Simulation summary

| compound | space group | case | method | Seebeck coefficient at room temperature and a hole concentration of 10¹⁹ cm⁻³ in the constant relaxation time approximation [uV/K] | hole conductivity effective mass at room temperature and a carrier concentration of 10¹⁹ cm⁻³ [m_e] | Nv*K* (p-type, 10¹⁹ cm⁻³, 300 K) | peak thermoelectric power factor (PF) for holes at room temperature with a constant relaxation time of 10 fs [μW/(cm K²)] | best-axis power factor S²σ at optimal hole doping at room temperature for a relaxation time of 10 fs [μW/(cm K²)] | peak σS² along the most favourable axis relative to σS² along the least favourable axis at equal p-type doping (300 K) |
|---|---|---|---|---|---|---|---|---|---|
| Sb₂TeSe₂ | R-3m, No. 166 | temperature: 300, bands: hse06, doping: 19 | Boltzmann transport at a constant relaxation time (r²SCAN's bands fitted to HSE06's, with spin-orbit coupling) | 273 | 0.32 | 4.0 | 25.5 | 27.5 | 1.3 |
| BiSb3Te6 | Pm | temperature: 300, bands: hse06, doping: 19 | Boltzmann transport at a constant relaxation time (r²SCAN's bands fitted to HSE06's, with spin-orbit coupling) | 260 | 0.15 | 10.8 | 19.1 | 22.7 | 1.9 |